Computed values

## monoclinic Cu2YO4 (No. 15), phosphorus replacing oxygen, 1/16 substitution
PBEsol+DMFT results
maximum PM-phase persistent d-shell moment: 0.826 Bohr magnetons
max. instantaneous d moment: 0.952 Bohr magnetons

## triclinic CaHCl2 (No. 2), tellurium replacing chlorine (site 1 of 2), 1/20 substitution
GGA-PBEsol results
computed largest spacing between adjacent energy levels near the Fermi level: 3.459 eV
computed highest occupied to lowest unoccupied eigenvalue gap: 0.263 eV

## orthorhombic Sc3As2S(0 1 0) surface (No. 71), 10.7 Å thick
HSE results
remark: doubtful: it includes the strain energy of another functional's geometry
surface energy per unit area: 0.65 J/m2

## trigonal Y3GeTe2(11-20) surface (No. 164), 8.5 Å thick
r²SCAN results
mean nearest-neighbour (NN) spacing: 2.905 Å
slab thickness between the outermost nuclei: 6.822 Å
minimum nearest-neighbour distance: 2.761 Å

## CaIn2SnTe4 (P2/m), Cd substituting for In (site 2 of 2), 1 in 8
HSE results
D(E) averaged from about 0.4 eV below to about 0.4 eV above EF: 0.328 states/eV per atom

## monoclinic Ag2NiCo5 (No. 8)
HSE03 results
D(E) averaged from about 0.4 eV below to about 0.4 eV above EF: 0.359 states/eV per atom
spin polarization near EF: -42.29 %
maximum spin magnetic moment on a single atom: 2.152 Bohr magnetons

## monoclinic ordered Cd0.75Zn0.25Se0.75Te0.25(0 1 0) surface (No. 8), 10.7 Å thick
r2SCAN+rVV10 results
remark: doubtful: it includes the strain energy of another functional's geometry
surface energy per unit area: 0.38 J/m2

## VMo8 (I4/mmm), neutral V-on-Mo antisite (next to 8 Mo), 27-atom cell, Mo-rich
GGA-PBEsol results
E_f: 0.00 eV

## Ti2TaZn6 (P6/mmm), neutral Ta-on-Zn antisite, 27-atom cell, from the pure elements
r²SCAN results
E_f: 1.61 eV

## hexagonal ordered LiBaP0.5Sb0.5(11-20) surface (No. 187), 4.7 Å thick
DFT-LDA results
electron affinity χ: 2.22 eV

## rhombohedral Zr3O2(10-11) surface (No. 167), 9.2 Å thick
r2SCAN+D3(BJ) results
E_vac − EF: 2.92 eV

## orthorhombic BiY6Sb2O6 (No. 69)
optB88-vdW results
remark: doubtful: it includes the strain energy of another functional's geometry
ΔEf: -3.05 eV per atom

## orthorhombic CdCaBaSb2 (No. 36), neutral cadmium self-interstitial, 30-atom cell, μi = μi(pure element)
BLYP results
remark: doubtful: it includes the strain energy of another functional's geometry
E_f: 1.54 eV

## triclinic ordered Zn0.75Cd0.25GeN2 (No. 1)
vdW-DF-C09 results
mh* (harmonic average over directions): 0.535 m_e

## tetragonal InCuPt2 (No. 139), neutral copper vacancy, 32-atom cell, μi = μi(pure element)
r2SCAN+SOC results
E_f: 0.68 eV

## Mn2FeGe (F-43m)
PET-OMat-S (machine-learned potential) results
lowest optical phonon frequency at Γ (imaginary shown as negative): 219.9 cm-1